formula	symmetry	functional	result	observed
delafossite CrPdO2	-	DFT (r2SCAN)	crystallographic density Dx 7.08 g/cm^3; energy above the convex hull of competing phases -24 meV per atom; cohesive energy Ec 5.01 eV/atom; electronic density of states at the Fermi level N(EF) 0.13 per eV per atom	-
NaOH	Cm	r2SCAN+rVV10	ΔHf -1.43 eV/atom	NaOH (Cmcm): formation enthalpy -425.8 kJ/mol (298 K)